First-principles data

bare Ge(100) in the p(2×2) buckled-dimer reconstruction, surface Ge atom (bonded to 2 Ge, and to O of the adsorbate; 0.2 Å above the adsorbate-free surface's top heavy atom) beside reacted N2O (split into N2 (with no bond to the surface) and O (on Ge)), adsorbed at an areal density of 0.78/nm²; r2SCAN on r2SCAN+rVV10 geometries (remark: other products may be lower); ground-state partial charge on Ge from Bader analysis: 0.68 e; Q_Bader of Ge (final state, incl. core-hole charge): 0.63 e
tetragonal GeO2, point defect Si_{Ge}, charge 0, atom: Ge with 6 O at 1.89 to 1.90 Å, 2.8 Å from the defect; DFT (r2SCAN); ground-state q_Bader(Ge): 2.58 e; Ge Bader charge variation ΔQ with respect to the perfect lattice: 0.00 e